an adatom of Br on free-standing monolayer 2H-MoSe2; r²SCAN+rVV10 (remark: not checked against measurements); E_f(q = 0), referenced to bulk Br 0.61 eV
Ni_Mo + H adatom pair in a suspended 2H-MoS2 monolayer; rev-vdW-DF2 (remark: not checked against measurements); formation energy when neutral (from fcc Ni, H2 gas and bcc Mo) 4.02 eV
As_Se point defect in suspended monolayer GaSe; rev-vdW-DF2 (remark: a lower bound, as the guest's own compounds aren't counted; not checked against measurements); E_form (neutral, Ga-rich, solid As reservoir) 0.63 eV; E_form (neutral, Se-rich, solid As reservoir) 1.68 eV
Ni on S's site in free-standing monolayer 1T-HfS2; HSE06 (remark: a hybrid suits the metal reservoir poorly; not checked against measurements); neutral formation energy from fcc Ni and α-S 4.11 eV